Computed values

## Co2Pd2Ni3 in R3m
r²SCAN results
near-Fermi-level density of states (DOS, window half-width ≈ 0.2 eV): 1.065 states/eV per atom
spin polarization near E_F: -69.79 %
max. atomic spin moment m_s: 2.096 μ_B

## rhombohedral TaVMoC2 in R3m, rhombohedral
N12 results
near-Fermi-level density of states (DOS, window half-width ≈ 0.2 eV): 0.672 states/eV per atom

## tetragonal AuAg2SiSe4 in I-42m, tetragonal, (1 0 0) slab, 5.8 Å film
r²SCAN results
near-Fermi-level density of states (DOS, window half-width ≈ 0.2 eV): 0.825 states/eV per atom

## monoclinic La3Ag2Al4 in C2/m, monoclinic, (1 1 0) slab, 8.5 Å film
vdW-DF-C09 results
near-Fermi-level density of states (DOS, window half-width ≈ 0.2 eV): 0.821 states/eV per atom

## monoclinic TiSn2TaS8 in P2/m, monoclinic, freestanding sheet, 1 layer
rVV10 results
remark: doubtful: the cells may differ in a second way, such as a distortion that only some of them made, so their differences needn't come from the stated change
near-Fermi-level density of states (DOS, window half-width ≈ 0.2 eV): 0.226 states/eV per atom

## Ti2CF2 in P-3m1, sheet, 3 layers
r²SCAN results
near-Fermi-level density of states (DOS, window half-width ≈ 0.2 eV): 0.353 states/eV per atom

## TaSn2S6 in C2/m, sheet, 1 layer
GGA-PBEsol results
near-Fermi-level density of states (DOS, window half-width ≈ 0.2 eV): 0.177 states/eV per atom

## V5GaAl2, (100) surface slab, about 9 Å thick ({110} on the underlying tetragonal axes), with In for the outermost Al
r²SCAN results
near-Fermi-level density of states (DOS, window half-width ≈ 0.2 eV): 0.788 states/eV per atom